Crystal, Space group, System, Theory, Cell volume per atom [Å³/atom]
YSc₄N₅, C2/m, (001)-plane biaxial strain: +1%, r²SCAN, 12.3
SnWO₅, I4mm, at 8 gigapascals, PBEsol, 17.2
Ge₁₁Si, Cm, (010)-plane biaxial strain: -0.5%, Tersoff (force field), 22.2
In₃GaSe₃S, P3m1, at 8 gigapascals, r²SCAN+rVV10, 23.4